First-principles data

| Crystal | Space group | Case | Functional | Remark | Result |
|---|---|---|---|---|---|
| CoIrZr2 | R-3m, rhombohedral | - | r2SCAN meta-GGA | - | lattice constant a 4.607 Å; lattice constant c 11.30 Å |
| As2MgO6(11-20) | P-31m, trigonal | 9.6 Å film | HSE06 hybrid DFT | - | calculated smallest direct gap 4.100 eV |
| Ca3Pd7Ag2 | C2/m | - | DFT (PBEsol) | doubtful: it relaxed to a cell whose proportions differ from the given one's by over 8% | density of states within about 0.4 eV of the Fermi level 0.478 states/eV per atom |
| Pd3W(100) | Pmmn, orthorhombic | 9.0 Å film | r2SCAN meta-GGA | - | density of states within about 0.2 eV of the Fermi level 0.799 states/eV per atom |
| Cu3Zn | C2/m | neutral Zn vacancy, 32-atom cell | SOGGA11 | - | density of states within about 0.4 eV of the Fermi level 0.286 states/eV per atom |
| CsKAg2F6 | I422 | - | r2SCAN meta-GGA | - | density 4.975 g/cm³; mean distance to the nearest neighbour 2.327 Å; lattice constant a 6.204 Å; lattice constant c 8.702 Å; mean distance from Cs to its 12 nearest neighbours 3.094 Å; mean distance from K to its 12 nearest neighbours 3.094 Å |
| Fe3NiPt2(101) | P4/mmm, tetragonal | 10.3 Å film | r2SCAN meta-GGA | - | surface energy 2.17 J/m² |
| As5BGa2In2 | I-4m2, tetragonal | - | DFT (PBEsol) | - | bulk modulus 70 GPa |
| Ag5Al9Ca6Pd | Cm, monoclinic | close pair | DFT (PBEsol) | - | density of states within about 0.4 eV of the Fermi level 0.473 states/eV per atom |
| Al2MoN2Zr3 | P3m1, trigonal | - | BEEF-vdW | - | density of states within about 0.2 eV of the Fermi level 0.395 states/eV per atom |
| Fe2Mn2Ni3 | I4mm, tetragonal | - | DFT (PBEsol) | doubtful | density of states within about 0.4 eV of the Fermi level 1.226 states/eV per atom; spin polarisation near the Fermi level 9.90 %; largest spin moment on one atom 2.423 μB |
| Ag2Te3 | Immm, orthorhombic | - | PET-OMAD-S (machine-learned potential) | - | lowest optical phonon at the zone centre (negative if imaginary) 17.30 cm⁻¹ |